DFT results

RbTa(PO4)2 (space group R-3) by DFT (r2SCAN) -> calculated density 4.07 g cm⁻³, cohesive energy of the solid 5.85 eV/atom
SrCoOS (space group P63mc) by DFT (r2SCAN) -> m_net per magnetic atom (spins free to rotate) 0.00 μ_B
orthorhombic Ga1 Pd2 Sn1 (space group No. 26) by DFT (r2SCAN) -> formation energy per atom -0.53 eV/atom
CuCr2B2O10 (space group C2) by DFT-PBE -> average volume per atom 14.4 A^3/atom
monoclinic Cr1 S6 Th2 V1 (space group No. 14) by DFT (r2SCAN) -> formation energy per atom -1.83 eV/atom
MgNi2 (space group P63/mmc) by DFT (r2SCAN) -> bulk modulus 133 GPa
orthorhombic In1 Li1 Mn2 O4 (space group No. 65) by r²SCAN+U -> average volume per atom 11.0 A^3/atom
Sc2ZrH6 (space group I4/mmm) by DFT (r2SCAN) -> reaction energy for H2 evolution 2.03 eV per molecule, first-step weight loss due to H2 release 1.08 %
orthorhombic Hf3 Pt3 Si2 (space group No. 63) by DFT-PBE -> formation energy per atom -0.97 eV/atom
cubic Al1 Cs2 H6 Tl1 (space group No. 225) by PBE0 -> theoretical energy gap 2.39 eV
LiMnVO4 (space group Cmcm) by a test of r²SCAN's magnetic order (no splitting calculated) -> average altermagnetic splitting ⟨ΔE⟩ from HSE06 0.000 eV
cubic Gd3 Sn1 (space group No. 221) by DFT (r2SCAN) -> formation energy per atom -0.54 eV/atom
orthorhombic Cu1 K2 S4 Ta1 (space group No. 70) by DFT (r2SCAN) -> total magnetic moment per atom 0.00 Bohr magnetons per atom
orthorhombic Br2 Cs2 I5 Tl3 (space group No. 38) by r²SCAN+rVV10 -> average volume per atom 43.5 A^3/atom
orthorhombic C2 Os1 Y1 (space group No. 63), non-spin-polarized by DFT (r2SCAN) -> average volume per atom 13.1 A^3/atom
MnFe3 (space group P4/mmm) by DFT (r2SCAN) -> calculated density 7.60 g cm⁻³, energy relative to competing phases 79 meV/atom, cohesive energy of the solid 4.23 eV/atom, Fermi-level density of states 0.75 per eV per atom
rhombohedral Cr3 Cs2 O12 Th1 (space group No. 146), ion: Cs, by: vacancy by the learned potential PET-MAD (on structures that it relaxed and DFT didn't) -> Em for Cs vacancy migration (ML potential) 0.71 eV, Em(V_Cs) for 3D percolation (MLIP) 0.71 eV
monoclinic Be1 H3 Li1 (space group No. 15) by a fit to the RPA's screening (on r²SCAN's bands) -> inverse screening length 1.21 Å⁻¹
Ba2LaNbO6 (space group C2/m) by DFT-PBEsol -> total magnetic moment per atom 0.00 Bohr magnetons per atom
orthorhombic In6 Rh1 (space group No. 31) by DFT (r2SCAN) -> theoretical energy gap 0.00 eV
orthorhombic Cr1 Si1 Ta1 (space group No. 62) by DFT (r2SCAN) -> average volume per atom 14.4 A^3/atom
orthorhombic Be1 Br7 Mn1 W1 (space group No. 20) by r²SCAN+U+rVV10 -> average volume per atom 29.6 A^3/atom
K2Na3Cd5O5F5 (space group P4mm) by hybrid DFT (HSE06) -> theoretical smallest valence-to-conduction band separation at the same k-point 2.64 eV
orthorhombic Bi1 Rb1 S4 Zr1 (space group No. 26), species: S by r²SCAN+rVV10 -> mean energy to give off all its S as a solid 1.96 eV per S atom, maximum weight loss as S 25 %
monoclinic Lu1 O4 Ta1 (space group No. 4) by G0W0@r²SCAN -> minimum over k of Ec(k) − Ev(k) in r2SCAN-based G0W0 5.65 eV, offset of the smallest direct gap above the band gap in G0W0 starting from r2SCAN 0.12 eV
monoclinic Cl2 Co2 O3 Te1 (space group No. 11) by r²SCAN+U+rVV10 -> total magnetic moment per atom 0.00 Bohr magnetons per atom
rhombohedral Cd1 Hg2 Te3 (space group No. 160) by hybrid DFT (HSE06) -> theoretical smallest valence-to-conduction band separation at the same k-point 0.36 eV
cubic Ag2 Mg1 Sn1 (space group No. 225) by DFT (r2SCAN) -> formation energy per atom -0.03 eV/atom
hexagonal Cr1 Pt1 (space group No. 194) by DFT (r2SCAN) -> highest magnetic moment on any atom 3.19 μ_B, magnetisation μ0M 0.00 T, Fermi-level spin polarization magnitude 0.0 %, FM stabilisation energy against the most favourable competing order -497 meV per magnetic atom; vs experiment: Cr1 Pt1 (CuAuI type, P4/mmm): ordered moment = 2.24 μB (for Cr, 300 K, atomically ordered)
chalcopyrite-type CuPN2 by r²SCANh -> average volume per atom 9.5 A^3/atom
monoclinic Li4 O4 Pt1 (space group No. 12) by DFT (r2SCAN) -> formation energy per atom -1.63 eV/atom
monoclinic Br2 F1 Mo1 (space group No. 12) by r²SCAN+rVV10 -> highest magnetic moment on any atom 1.32 μ_B, magnetisation μ0M 0.00 T, FM stabilisation energy against the most favourable competing order -244 meV per magnetic atom